First-principles data

formula, symmetry, theory, E_form [eV per atom]
tetragonal MoNi12Ge3, P4/mmm, DFT-r2SCAN, -0.17
tetragonal SrAu4Al8Si, P4mm, DFT-r2SCAN, -0.53